Calculated properties

Formula & System & Method & Remark & LDOS at E$_{F}$ (cation plane 1) [per eV per cation] & LDOS at E$_{F}$ (cation plane 2) [per eV per cation] & LDOS at E$_{F}$ (cation plane 3) [per eV per cation] & LDOS at E$_{F}$ (cation plane 4) [per eV per cation] & LDOS at E$_{F}$ (cation plane 5) [per eV per cation] & LDOS at E$_{F}$ (cation plane 6) [per eV per cation] \\
\hline
zero-bias junction of FE Hf$_{0.5}$Zr$_{0.5}$O$_{2}$(001) (Pca2_1) with Ti-terminated TiN(111) on both sides & 8 cation planes thick, ordered alloy, rock-salt TiN strained to fit the film, abrupt single-domain model, polarization counted from cubic fluorite, with 1/2 H added for each outermost cation at its top interface, polarized toward the top interface, planes counted from the interface that the polarization points away from & r2SCAN+rVV10 & not checked against measurements & 0.21 & 0.0096 & 0.0011 & 9.6e-05 & 0.00011 & 0.0015 \\
short-circuited Rh(111)/Hf$_{0.5}$Zr$_{0.5}$O$_{2}$(111)/Rh(111) capacitor with the film in the ferroelectric Pca2_1 phase & 6 cation planes thick, ordered alloy, fcc Rh strained to fit the film, abrupt single-domain model, polarization counted from cubic fluorite, with 1/2 O added for each outermost cation at its top interface, polarized away from the top interface, planes counted from the interface that the polarization points away from & r2SCAN+rVV10 & not checked against measurements & 0.022 & 0.0013 & 8.5e-05 & 0.00018 & 0.0040 & 0.070 \\
a shorted capacitor of polar (Pca21) Hf0.5Zr0.5O2 (001) between W(110) electrodes & 8 cation planes thick, ordered alloy, bcc W strained to fit the film, abrupt single-domain model, polarization counted from cubic fluorite, with Ru in place of the metal of the electrode's first plane at its top interface, polarized away from the top interface, planes counted from the interface that the polarization points away from & r2SCAN+rVV10 & not checked against measurements & 0.066 & 0.0041 & 0.00027 & 1.9e-05 & 5.1e-05 & 0.00062 \\